DFT results

orthorhombic In$_2$Te$_5$ (diindium pentatelluride) (space group Cmc2$_1$, orthorhombic) by optB88-vdW -> calculated max. energy gap near E$_F$ 0.565 eV, calculated gap between the highest occupied and lowest unoccupied levels 0.565 eV
orthorhombic ordered Sn$_{0.5}$Ge$_{0.5}$O$_2$ (space group Pmn2$_1$, orthorhombic) by AM05 -> calculated max. energy gap near E$_F$ 0.941 eV, calculated gap between the highest occupied and lowest unoccupied levels 0.941 eV
2H-tungsten ditelluride by HSE06@PBE -> calculated max. energy gap near E$_F$ 1.206 eV, calculated gap between the highest occupied and lowest unoccupied levels 1.206 eV [measured: WTe2 (1T', 6-layer polytype): band gap = 0.06 eV (quantum spin Hall monolayer on bilayer graphene/6H-SiC, ARPES)]
trigonal ordered Mg$_{0.5}$Zn$_{0.5}$S$_{0.5}$Se$_{0.5}$ (space group P3m1, trigonal), Sb replacing Se, sublattice concentration 1/9 by GGA-PBEsol (remark: doubtful: the moment doesn't fit the electron count, so bands are partly filled on this k-mesh) -> calculated max. energy gap near E$_F$ 1.288 eV, calculated gap between the highest occupied and lowest unoccupied levels 0.000 eV